{"formula": "low-density amorphous InGaZnO₄ (5.24 g/cm³)", "case": "O atom (bonded to 2 In and 1 Ga; 2.89 Å from the defect) at an O vacancy holding one H (charge +1; as H on metal; the missing O was bonded to 2 In and 1 Ga; nearest metals In at 2.0 Å, Ga at 2.0 Å, In at 2.1 Å, Ga at 3.0 Å and In at 3.5 Å)", "xc": "r²SCAN", "remark": "not checked against measurements; a learned potential made the glass; without the cell's charged background, about 0.2 eV higher per unit of positive charge; with the core hole its sign may differ", "initial-state O 1s binding-energy shift (relative to its element's mean in the defect-free film) [eV]": -0.20, "initial-state O 1s binding-energy shift (relative to the same atom without the defect) [eV]": -0.07}
{"formula": "amorphous 1:1:2 indium-gallium-zinc oxide", "case": "O atom (bonded to 2 In and 1 Zn; 2.71 Å from the defect) at interstitial H (charge -1; as H on metal; nearest metals Zn at 1.7 Å, In at 1.9 Å, Zn at 2.7 Å, Ga at 2.9 Å and Zn at 3.4 Å)", "xc": "r²SCAN", "remark": "not checked against measurements; a learned potential made the glass; usually not the lowest form at this charge; includes a lasting rearrangement of the glass; without the cell's charged background, about 0.2 eV higher per unit of positive charge; with the core hole its sign may differ", "initial-state O 1s binding-energy shift (relative to its element's mean in the defect-free film) [eV]": -0.54, "initial-state O 1s binding-energy shift (relative to the same atom without the defect) [eV]": -0.13}